First-principles data

DFT (PBEsol) gives CuAu3In8 in P422 a computed band gap of 0.00 eV.

DFT (PBEsol) predicts that the (100) face of W3TiN4 in Imm2 (5.7 Å film) has a surface energy of 2.70 J/m².

HSEsol gives CoHf2Ge2 in P4/mbm a density of states within about 0.2 eV of the Fermi level of 0.363 states/eV per atom.

MACE-MPA-0 (machine-learned potential) predicts that Al2Ir3Mn in P-3m1 has a formation energy of -0.72 eV per atom.

HSEsol gives the (110) face of NiPd4Fe4 in I4/mmm (11.4 Å film) (remark: doubtful: the cells may be in different spin or electronic states, so their differences needn't come from the stated change) a density of states within about 0.2 eV of the Fermi level of 0.327 states/eV per atom and a spin polarisation near the Fermi level of -29.55 %.

DFT (r2SCAN) predicts that the (001) surface of Ti2Rh in Cmcm (6.5 Å film) has a work function of 4.37 eV.

r2SCAN+rVV10 gives Rb on the K site in KAgCl₃ in C2/c (1 out of 6) a computed widest gap near the Fermi level of 3.253 eV and a computed gap between filled and empty levels of 0.000 eV.

HSE12s predicts that Ge substituting for Al in In2AlSb3 in P1 (1 in 6) has a density of states within about 0.4 eV of the Fermi level of 0.345 states/eV per atom.

HSE06+D3 predicts that a sheet of NbTeSeI2 in C2/m (1 layer) has a computed smallest direct gap of 2.022 eV.

vdW-DF2 gives α-Zn3P2 (remark: doubtful: it includes the strain energy of another functional's geometry) a formation energy of -0.17 eV per atom. As measured, it has a formation enthalpy of -159.1 kJ/mol (298 K).

SOGGA gives the neutral point defect V_Nb (next to 6 N) in Nb2CN in P-6m2 (32-atom cell) a density of states within about 0.4 eV of the Fermi level of 0.409 states/eV per atom.

DFT (r2SCAN) predicts that In4AsNSb2 in Pm has a shear modulus (Hill average) of 23.95 GPa, a Young's modulus (Hill average) of 62.98 GPa, an energy of mixing from In2AsSb and In2NSb in the Pmc21 structure of 45.58 meV/atom, a Poisson's ratio (Hill average) of 0.315, a Vickers hardness (empirical estimate) of 3.617 GPa and a longitudinal speed of sound in a polycrystal of 3.862 km/s.

DFT (PBEsol) gives a neutral F vacancy in Rb2MgCdF6 in Fm-3m (30-atom cell) a computed widest gap near the Fermi level of 3.572 eV and a computed gap between filled and empty levels of 0.000 eV.

hybrid DFT (HSE06) gives the (100) surface of ZrTi4 in I4/m (13.1 Å film) a computed band gap of 0.00 eV.

hybrid DFT (HSE06) predicts that PdYGe2 in C2/m has a density of states within about 0.4 eV of the Fermi level of 0.281 states/eV per atom.

DFT (r2SCAN) gives the (100) face of FeInCu2Se4 in I-42m (5.6 Å film) a work function of 5.39 eV.